Simulation summary

Q: What does DFT-r2SCAN give for Li substituting for Ag (site 3 of 3) in AuAg5In2 in Pbam (1 in 20)?
A: The a-axis length is 5.945 Å, the unit cell dimension b is 11.97 Å, the c lattice constant is 4.111 Å, the mean dopant–neighbour distance over the 12 closest atoms is 2.934 Å and the change in cell volume per atom is -0.403 %.

Task: estimate the DFT-r2SCAN result for NiZrB₄ in Cmmm, #65.
Answer: a-axis length 7.128 Å, unit cell dimension b 9.119 Å and c lattice constant 3.273 Å